Simulation summary

compound	space group	method	result
SrTaO$_3$	Pnma, no. 62	DFT-r2SCAN	density of states at the Fermi level 0.24 per eV per atom
Nb4ZnC2S	P-6m2	DFT-r2SCAN	n(Nb 4d) per atom summed over filled states 4.2; barycentre of the filled part of the Nb 4d band referenced to the Fermi energy -3.56 eV; n(Zn 3d) per atom summed over filled states 9.9; barycentre of the filled part of the Zn 3d band referenced to the Fermi energy -7.00 eV; n(C 2p) per atom summed over filled states 3.2; barycentre of the filled part of the C 2p band referenced to the Fermi energy -4.85 eV
ScIrPdAl	F$\bar{4}$3m, no. 216	DFT-r2SCAN	n(Sc 3d) per atom summed over filled states 1.8; barycentre of the filled part of the Sc 3d band referenced to the Fermi energy -3.10 eV; n(Ir 5d) per atom summed over filled states 8.2; barycentre of the filled part of the Ir 5d band referenced to the Fermi energy -3.00 eV; n(Pd 4d) per atom summed over filled states 9.3; barycentre of the filled part of the Pd 4d band referenced to the Fermi energy -3.91 eV
CaYAu$_4$	Amm2, no. 38	DFT-r2SCAN	E$_{form}$ -0.73 eV atom⁻¹
Sc$_2$Pt$_3$AuSi$_4$	P$\bar{4}$m2, no. 115	DFT-r2SCAN	interband contribution to ε$_2$ at 0.5 eV 39; interband contribution to ε$_2$ at 0.75 eV 25; interband contribution to ε$_2$ at 1 eV 19; interband contribution to ε$_2$ at 1.25 eV 20; interband contribution to ε$_2$ at 1.5 eV 16; interband contribution to ε$_2$ at 2 eV 14
CaBiAuSe3	P21/m	r2SCAN+rVV10	avg. Bader vol. (Ca) 13.7 Å^3; avg. Bader vol. (Bi) 22.6 Å^3; avg. Bader vol. (Au) 23.1 Å^3; avg. Bader vol. (Se) 28.9 Å^3
C$_{10}$H$_8$CdCl$_2$I$_2$N$_2$	P2$_1$/c, no. 14	r2SCAN+rVV10	energy separation between the two highest valence bands 0.00 eV
La2YGa2	P4/mbm	DFT-r2SCAN	La 5d partial density of states at the Fermi level per eV per La atom 1.06; La 4f partial density of states at the Fermi level per eV per La atom 0.093; Y 4d partial density of states at the Fermi level per eV per Y atom 0.76; Ga 4s partial density of states at the Fermi level per eV per Ga atom 0.016; Ga 4p partial density of states at the Fermi level per eV per Ga atom 0.78
C$_{14}$H$_{24}$N$_2$O$_{16}$S$_2$	P$\bar{1}$, no. 2	r2SCAN+SOC	r2SCAN band gap with spin-orbit coupling 3.39 eV
Ir3In7	Im-3m	DFT-r2SCAN	interband contribution to ε$_2$ at 3 eV 16; interband contribution to ε$_2$ at 5 eV 9.0
Rb$_2$Pa(IO$_3$)$_6$	R$\bar{3}$, no. 148	DFT-r2SCAN	calculated min. direct gap 0.47 eV; calculated band gap including spin-orbit coupling 0.25 eV
Cs3TlNp3Se8	R-3m	r2SCAN+rVV10	distance to the convex hull 39 meV/atom; cohesive energy of the solid 4.22 eV atom⁻¹; crystal density 6.17 g cm⁻³; spin-orbit-corrected formation energy per atom -1.457 eV atom⁻¹